{"compound": "4H-SiC", "system": "F replacing C neighboring vanadium replacing Si, 4H polytype, charge +3, spin 1/2, on the quasi-cubic site of C and the quasi-cubic site of Si, about C1 symmetry, nucleus: Si with 4 C at 1.86 to 1.90 Å, 3.23 Å from the atom with the most spin", "method": "DD-PBE0 on HSE06 geometries", "remark": "the isotropic part lacks core polarization", "²⁹Si isotropic hyperfine coupling constant [MHz]": -10.4, "²⁹Si dipolar hyperfine coupling T (A∥ = a_iso + 2T) [MHz]": -0.73}
{"compound": "diamond cubic Si", "space_group": "Fd-3m", "system": "Sb on Si's site next to Te on Si's site, charge 0, spin 1/2, about C3v symmetry, nucleus: Si with 4 Si at 2.35 to 2.36 Å, 3.87 Å from the atom with the most spin, mean of 3 alike", "method": "DD-PBE0 on HSE06 geometries", "remark": "the cell is far too small for this state; the isotropic part lacks core polarization", "²⁹Si isotropic hyperfine coupling constant [MHz]": -7.48, "²⁹Si dipolar hyperfine coupling T (A∥ = a_iso + 2T) [MHz]": -0.77}
{"compound": "α-quartz SiO2", "system": "Tc replacing Si, charge -1, spin 2, about C2 symmetry, nucleus: Si with 4 O at 1.58 to 1.63 Å, 3.19 Å from the atom with the most spin, mean of 2 alike", "method": "r2SCAN on HSE06 geometries", "remark": "the isotropic part lacks core polarization", "²⁹Si isotropic hyperfine coupling constant [MHz]": -6.39, "²⁹Si dipolar hyperfine coupling T (A∥ = a_iso + 2T) [MHz]": -0.69}
{"compound": "beta-Si3N4", "system": "Al replacing Si neighboring Al replacing Si, charge -1, spin 1/2, about Cs symmetry, nucleus: Si with 4 N at 1.69 to 1.75 Å, 3.43 Å from the atom with the most spin, mean of 4 alike", "method": "PBEsol on HSE06 geometries", "remark": "the isotropic part lacks core polarization", "²⁹Si isotropic hyperfine coupling constant [MHz]": 3.75, "²⁹Si dipolar hyperfine coupling T (A∥ = a_iso + 2T) [MHz]": -0.41}